Bi2Ti2O7 (space group P31), gap: own, wavelength: 589, thickness: 500
functional: DFT (r2SCAN)
calculated absorption onset offset E$_{onset}$ − E$_g$: 0.00 eV
index of refraction at 589 nm: 2.56
birefringence Δn at 589 nm: 0.002

Ti$_4$NbN$_4$ (space group P3m1, trigonal)
functional: anisotropic Eliashberg theory in r2SCAN
T$_c$ (anisotropic Eliashberg, r2SCAN, any SOC correction included): 8.7 K

beta-GeS2 (space group P21/c)
functional: Boltzmann equation in r2SCAN+rVV10
relative coherence contribution to the lattice thermal conductivity at 300 K (BTE, r2SCAN): 15.00 %
max-to-min anisotropy ratio of the phonon thermal conductivity at 300 K from r²SCAN BTE calculations: 3.37
lowest directional κ$_L$ at 300 K (r2SCAN, phonon BTE): 0.47 W/(m·K)
average phonon linewidth-to-frequency ratio at 300 K from the Boltzmann transport equation with r2SCAN: 1.40 %
average κ$_{lat}$ (r2SCAN+vdW, 300 K): 1.2 W/(m·K)

epsilon-TaN (space group P$\bar{6}$2m, hexagonal), spin-orbit: if heavy
functional: the Boltzmann equation for a metal (r2SCAN, scaled by Ziman's formula, with PBEsol's spin-orbit correction)
phonon-limited resistivity at 77 K from the Ziman formula (r2SCAN, including any spin-orbit correction): 1.25 μΩ cm